DFT results

Within DFT (r2SCAN), an O atom (bonded to 2 In and 1 Zn; 2.87 Å from the defect) at an O vacancy holding two H (charge 0; as two H on metals; the missing O was bonded to 3 Ga; nearest metals Ga at 1.6 Å, Ga at 2.1 Å, Ga at 2.8 Å, Ga at 2.9 Å and Zn at 3.3 Å) in amorphous InGaZnO4 quenched at 3 K/ps (remark: such values missed their lab check; a learned potential made the glass; includes a lasting rearrangement of the glass) is found to have a quadrupole coupling C_Q of ¹⁷O of 4.59 MHz and a field-gradient asymmetry η of 0.89.